Computed values

| crystal | functional | valence offset (film less substrate) [eV] | conduction offset (film less substrate) [eV] |
|---|---|---|---|
| rhombohedral IrF3 (0001)/orthorhombic SrCO3 (100) interface | r2SCAN+rVV10 with HSE06 band edges | 1.51 | -1.67 |
| orthorhombic RbO (001)/tetragonal CuGaS2 (110) interface, lattice match 2 | r2SCAN+rVV10 with HSE06 band edges | 1.12 | 2.43 |